Calculated properties

Formula & Space group & Case & Method & HSE06 frequency of the strongest IR mode between 50 and 300 cm⁻¹ [1/cm] & HSE06 infrared intensity of the strongest line in the 50–300 cm⁻¹ range [km/mol per formula unit] & HSE06 integrated infrared intensity per unit volume over the 50–300 cm⁻¹ region [km/mol per Å³] & Intensity of the strongest IR band between 50 and 300 cm⁻¹ relative to the total intensity of the whole IR spectrum (HSE06) [%] & Highest zone-centre vibrational wavenumber from HSE06, excluding the LO shift [1/cm] \\
\hline
HgBeSe2 & I-42d & window: 50 300 & DFT-HSE06 & 102 & 119 & 2.71 & 8 & 492 \\